According to r2SCAN+D3(BJ), ZrSn2S4Se2 [P3m1] (+3% uniaxial strain along [11-20], other dimensions held) has a strain energy E<sub>s</sub> of 8.037 meV per atom and an applied uniaxial stress (σ > 0 for tension) of 3.466 GPa.

According to DFT-PBEsol, tetragonal SiGe<sub>9</sub> [#119] (remark: without LO-TO splitting) has a highest optical phonon frequency at Γ of 388 cm-1.

At the DFT-r2SCAN level, rhombohedral TlCoF<sub>6</sub> [#148] (remark: doubtful: the run may have ended in a false, metastable or unconverged electronic or spin state; without LO-TO splitting) shows a highest optical phonon frequency at Γ of 561 cm-1.

According to DFT-r2SCAN, tetragonal CuPt<sub>4</sub> [#87] (+1.6% biaxial strain in the (001) plane) has a D(E) averaged from about 0.2 eV below to about 0.2 eV above E<sub>F</sub> of 1.111 states/eV per atom, a strain energy E<sub>s</sub> of 3.311 meV per atom and an avg. in-plane stress (+ = tension) of 2.272 GPa.

At the DFT-r2SCAN level, triclinic BaCaGe<sub>4</sub>Se<sub>10</sub> [#1] shows a hole effective mass m<sub>h</sub>* harmonically averaged over directions of 0.642 m₀.

At the DFT-PBEsol level, CaRuZn [Imma] shows an incompressibility of 103 GPa.

At the DFT-r2SCAN level, monoclinic Li<sub>2</sub>InAlSe<sub>2</sub>S<sub>2</sub> [#5] shows a volume of 22.7 Å³ per atom.

According to PET-OMAD-S (machine-learned potential), tetragonal LaRh<sub>2</sub>SiAs [#107] has a G<sub>VRH</sub> of 70.15 GPa, a Hill-averaged Young's modulus of 179.1 GPa, a single-crystal elastic constant C11 of 215.4 GPa, a single-crystal elastic constant C12 of 102.8 GPa, a single-crystal elastic constant C13 of 93.88 GPa and a single-crystal elastic constant C33 of 194.5 GPa.

According to HSEsol, tetragonal CdAg [#129] has a calculated band gap of 0.00 eV. Measurements on CdAg (Pm-3m) find a band gap of 0 eV (metallic, no gap).

According to r2SCAN+D3(BJ), triclinic LuAlBr<sub>2</sub>Cl<sub>4</sub> [#1] has a volume of 27.0 Å³ per atom.

According to DFT-r2SCAN, GaBP2 [P3m1] (remark: without LO-TO splitting) has a highest optical phonon frequency at Γ of 741 cm-1.

At the DFT-HSE06 level, tetragonal Ca<sub>4</sub>SbAs [#123] (remark: without LO-TO splitting) shows a highest optical phonon frequency at Γ of 210 cm-1.

According to DFT-r2SCAN, monoclinic HgSb<sub>2</sub>Se<sub>2</sub>Cl<sub>2</sub> [#12] (+2.4% biaxial strain in the (001) plane, other dimensions held) has a calculated E<sub>g</sub>^dir of 1.379 eV.

According to r2SCAN+D3(BJ)-ATM, Li6SbO5I [F-43m] (remark: without LO-TO splitting) has a highest optical phonon frequency at Γ of 752 cm-1.

At the BEEF-vdW level, tetragonal BeZn<sub>4</sub>S<sub>5</sub> [#119] (+2.4% biaxial strain in the (001) plane) shows a calculated band gap of 2.43 eV.

According to DFT-PBEsol, tetragonal LaAg<sub>3</sub>Si [#107] (remark: without LO-TO splitting) has a highest optical phonon frequency at Γ of 313 cm-1.

At the PBEsol0 level, PtN2O2 [R-3m] (+4.5% biaxial strain in the (0001) plane) shows a calculated band gap of 3.41 eV.

According to PET-OMat-S+D3(BJ) (machine-learned potential), rhombohedral zinc silicon nitride [#160] has a ΔH<sub>f</sub> of -0.63 eV per atom.

At the SevenNet-0 (machine-learned potential) level, tetragonal Mg<sub>3</sub>TaIr<sub>4</sub> [#123] shows an incompressibility of 165 GPa.

At the DFT-r2SCAN level, monoclinic Cu<sub>2</sub>CdSnSeSTe<sub>2</sub> [#8] shows a mean Se–neighbor distance (4 nearest neighbors) of 2.573 Å and a mean S–neighbor distance (4 nearest neighbors) of 2.422 Å.

At the Stillinger-Weber (force field) level, monoclinic Cd<sub>2</sub>HgZnSe<sub>4</sub> [#8] (remark: without LO-TO splitting) shows a highest optical phonon frequency at Γ of 304 cm-1.

According to DFT-PBEsol, tetragonal Sr<sub>4</sub>TeSe<sub>3</sub> [#123] has a total (electronic + ionic) dielectric constant of 12.2.

According to DFT-r2SCAN, β-tin [#141] (+3% uniaxial strain along [110]) has a D(E) averaged from about 0.2 eV below to about 0.2 eV above E<sub>F</sub> of 0.456 states/eV per atom, a mean Fermi speed of 13.27 10⁵ m/s, a ħω_p (directional average) of 9.027 eV, a (ρλ)_avg over directions of 8.735 10⁻¹⁶ Ω m², a strain energy E<sub>s</sub> of 4.585 meV per atom and an applied uniaxial stress (σ > 0 for tension) of 1.778 GPa.

At the DFT-r2SCAN level, trigonal GaAl<sub>2</sub>As<sub>3</sub> [#156] (-1% biaxial strain in the (10-10) plane) shows a volume of 22.5 Å³ per atom.